Computed values

Calculations on TaNb2N3 [Amm2] (+2% uniaxial strain along [100], other dimensions held) with PBEsol yield a density of electronic states g(E) within roughly 0.4 eV on either side of the Fermi level of 0.196 states/eV per atom.